Within TPSS, In2Al2PSb3 in #115 is found to have a calculated largest gap near E_F of 0.564 eV and a calculated ε(lowest unoccupied) − ε(highest occupied) of 0.564 eV.